First-principles data

According to r2SCAN+rVV10, the (11-20) facet of CsMnBiCl6 (No. 149) (10.2 Å film) has a magnetic moment per atom of 0.56 μB/atom.
According to HISS+SOC, the (110) facet of YMoN3 (No. 11) (11.9 Å film) has an ionisation energy of 6.45 eV.
At the r2SCAN-L level, Hf2PtNiSi2 (No. 160) shows an average volume per atom of 17.4 Å3/atom.
According to r2SCAN+SOC, lead incorporated on the magnesium sublattice in MgWPt2 (No. 123) (1 in 8) has a mean density of states in a window of roughly ±0.4 eV centred on EF of 0.482 states/eV per atom.
According to DFT (PBEsol), the (10-10) facet of CaHgSn (No. 186) (16.6 Å film) has a surface energy per unit area of 1.01 J/m2.
At the PET-OMat-S (machine-learned potential) level, Ca4LaSe5 (No. 139) shows a formation energy of -2.00 eV/atom.
According to hybrid DFT (HSE06), the (110) facet of Hf4MnRh3 (No. 123) (4.5 Å film) (remark: doubtful: it includes the strain energy of another functional's geometry) has a surface energy per unit area of 1.51 J/m2.
According to DFT (PBEsol), the neutral titanium vacancy (next to 3 C and 3 N) in Ti4NbCN4 (No. 166) (40-atom cell, from the pure elements) has a defect formation enthalpy ΔHf of 5.83 eV.